compound  symmetry  case  functional  remark  result  expt.
MoHg₂O₄  I4/mmm, No. 139  constrained to the Hg₂CrO₄ lattice  GGA-PBE  -  density of states within about 0.2 eV of the Fermi level 0.331 states/eV per atom  -
rock-salt TiN  Fm-3m  -  GGA-PBE  -  density of states within about 0.2 eV of the Fermi level 0.425 states/eV per atom; mean Fermi velocity 7.023 10⁵ m/s; shear modulus (Hill average) 186.3 GPa; Young's modulus (Hill average) 457.5 GPa; elastic constant C11 583.9 GPa; elastic constant C12 128.2 GPa  shear modulus = 192 GPa (cubic), Young's modulus = 440 GPa, C11 = 625 GPa (cubic), C12 = 165 GPa (cubic)
monoclinic BaBiO3  C2/m  +1% biaxial strain in the (001) plane  GGA-PBEsol  -  density of states within about 0.2 eV of the Fermi level 0.039 states/eV per atom; energy relative to the unstrained cell 1.524 meV/atom; mean in-plane stress, positive in tension 1.664 GPa  -
Tc₂ThSi₂  I4/mmm, No. 139  -  GGA-PBEsol  -  density of states within about 0.2 eV of the Fermi level 0.967 states/eV per atom  -
Pt₃CoSi₄  Pm, No. 6  -  GGA-PBE  -  density of states within about 0.2 eV of the Fermi level 0.283 states/eV per atom  -
ZrMoTe₄  P6̄m2, No. 187  -  optB88-vdW  -  density of states within about 0.2 eV of the Fermi level 0.253 states/eV per atom  -
B2 ZnSc  Pm-3m  -  GGA-PBE  -  density of states within about 0.2 eV of the Fermi level 0.958 states/eV per atom; mean Fermi velocity 3.450 10⁵ m/s  -
AlCuRbN₂  P4̄m2, No. 115  -  GGA-PBEsol  -  density of states within about 0.2 eV of the Fermi level 0.518 states/eV per atom; spin polarisation near the Fermi level 26.79 %; largest spin moment on one atom 0.261 μB  -
Li4Ag2ZnGe  R3m  -0.75% uniaxial strain along [0001]  GGA-PBEsol  -  density of states within about 0.2 eV of the Fermi level 0.251 states/eV per atom; energy relative to the unstrained cell 0.287 meV/atom; uniaxial stress, positive in tension -0.779 GPa  -
PtIrW₂  Pmm2, No. 25  -  optB88-vdW  -  density of states within about 0.2 eV of the Fermi level 0.510 states/eV per atom; mean Fermi velocity 5.222 10⁵ m/s  -
CsB₂C₆  Amm2, No. 38  -1.6% uniaxial strain parallel to [010]  DFT-LDA  doubtful: the k-mesh, or the interpolation on it, may be too coarse  density of states within about 0.2 eV of the Fermi level 0.214 states/eV per atom  -
ordered Ta₀.₅Nb₀.₅Si  R3̄m, No. 166  -  rSCAN  -  density of states within about 0.2 eV of the Fermi level 0.584 states/eV per atom; mean Fermi velocity 5.199 10⁵ m/s  -
Zn₃P₂  Pn3̄m, No. 224  -  GGA-PBE  -  density of states within about 0.2 eV of the Fermi level 0.116 states/eV per atom  -
Ru  Im3̄m, No. 229  -  rSCAN  -  density of states within about 0.2 eV of the Fermi level 1.849 states/eV per atom; energy relative to the hcp structure 650.4 meV/atom  -
Fe₂Li₂PAs  P4mm, No. 99  -  TPSS  -  density of states within about 0.2 eV of the Fermi level 0.560 states/eV per atom  -
B2 GaNi  Pm3̄m, No. 221  biaxially strained by -1% in the (110) plane  DFT-LDA  -  density of states within about 0.2 eV of the Fermi level 0.401 states/eV per atom; mean Fermi velocity 7.667 10⁵ m/s; energy relative to the unstrained cell 2.332 meV/atom; mean in-plane stress, positive in tension -3.231 GPa  -